Calculated properties

Q: What does LDA give for the (001) tetragonal rutile SnO2 surface (4.8 Å film)?
A: The surface energy per unit area is 2.39 J/m2.

Q: What does LDA give for the (001) surface of PdNiSi2 (P21/m) (5.8 Å film)?
A: The electron work function is 4.66 eV.

Task: estimate the PET-MAD-S 1.6 (machine-learned potential) result for zinc-blende CdTe (F-43m, no. 216).
Answer: G_VRH 9.16 GPa, E_Hill 25.37 GPa, C11 43.43 GPa, C12 33.78 GPa, C44 14.04 GPa and ν (Hill average) 0.386
In experiments on CdTe (F-43m), the shear modulus is 14.2 GPa, the Young's modulus is 37 GPa (zincblende), the C11 is 53.5 GPa (cubic), the C12 is 36.8 GPa (cubic, single crystal), the C44 is 20.2 GPa (300 K) and the Poisson's ratio is 0.41 (zincblende).

Q: What does PBE give for Tl at the K position (Tl_K) in K2WCl6 (Fm-3m, no. 225) (1 in 8)?
A: The substitution energy is 1.89 eV.

Task: estimate the HSE06 result for the (110) face of galena (PbS) (4.2 Å film).
Answer: ionization potential (IP) 5.31 eV
When PbS (Fm-3m) is measured, the ionisation energy is 5 eV (photoemission threshold).

Q: What does PBEsol give for Li4Mg4As3P (P-43m, no. 215)?
A: The bulk elastic modulus is 51 GPa.

Q: What does rev-vdW-DF2 give for Sb at the Te position (Sb_Te) (3-fold site) in GeBi2Te4 (R-3m, no. 166) (1 in 16)?
A: The unit cell dimension a is 4.342 Å, the c is 41.31 Å, the avg. dopant–NN distance (3 neighbors) is 3.035 Å and the atomic volume change ΔΩ/Ω0 is -1.128 %.

Task: estimate the PBE result for Ti2GaAl (Pmmm, no. 47).
Answer: DOS within ~0.2 eV of EF 0.832 states/eV per atom, G_VRH 70.28 GPa and E_Hill 175.4 GPa

Q: What does r2SCAN give for the (11-20) LiCrSSe surface (R3m, no. 160) (5.4 Å film)?
A: The largest local magnetic moment (spin contribution) is 3.353 Bohr magnetons.

Q: What does rev-vdW-DF2 give for a two-dimensional structure of BiI3-type FeCl3 (3 layers) (remark: not the ground state)?
A: The EA is 7.05 eV.

Task: estimate the rev-vdW-DF2 result for the (001) HfTiO4 surface (C2/m, no. 12) (14.5 Å film).
Answer: ionization potential (IP) 7.10 eV

Q: What does PBEsol give for the (11-20) RhCo surface (R-3m, no. 166) (7.8 Å film)?
A: The average distance from each atom to its closest neighbor is 2.452 Å, the vertical distance between the film's topmost and bottommost nuclei is 6.433 Å and the minimum distance between any two atoms is 2.370 Å.

Q: What does LDA give for Pd2Ni5 (C2/m)?
A: The magnetic moment per atom is 0.51 μB/atom.

Q: What does vdW-DF-cx give for Li4AgCuBi2 (R3m, no. 160)?
A: The DOS within ~0.4 eV of EF is 0.077 states/eV per atom.

Task: estimate the r2SCAN+D3(BJ)-ATM result for the (11-20) surface of GeSi2C2Sn (P3m1) (5.3 Å film).
Answer: ionization potential (IP) 4.68 eV

Q: What does PBEsol give for the (001) W2MoSi6 surface (Fmmm, no. 69) (20.4 Å film)?
A: The electron work function is 4.37 eV.